At the DFT-HSE06 level, ZnInAsSe [R3m] (remark: with a line 93% as strong at 235 cm⁻¹) shows a wavenumber of the most intense infrared band calculated with HSE06 of 162 cm-1.
At the DFT-HSE06 level, ZnInAsTe [R3m] shows a theoretical E$_g$^dir of 1.02 eV.
At the Boltzmann equation in r2SCAN+rVV10 level, Bi$_3$ScSe$_6$ [P2$_1$/m] shows a relative coherence contribution to the lattice thermal conductivity at 300 K (BTE, r2SCAN) of 38.00 %, a max/min LTC anisotropy at 300 K (DFT-r2SCAN + BTE) of 2.42, a r2SCAN BTE phonon thermal conductivity κ$_{ph}$ in the direction of poorest heat conduction at 300 K of 0.39 W/mK, a mean phonon Γ/ω at 300 K (r2SCAN BTE) of 6.20 % and an average κ$_L$ at 300 K (BTE, r2SCAN) of 0.63 W/mK.
According to DFT-HSE06, Tl4SiS4 [Cc] has an atomic volume of 30 Å³ per atom.